* La2ScInO6 [P2_1/c]: evGW0@r2SCAN computed largest energy gap near the Fermi level 5.638 eV, computed energy gap between occupied and unoccupied states 5.638 eV
* Ag2HgGeTe4 [I-4], neutral point defect V_Hg, 32-atom cell, from the pure elements: SevenNet-0+D3(BJ) (machine-learned potential) E_form 0.65 eV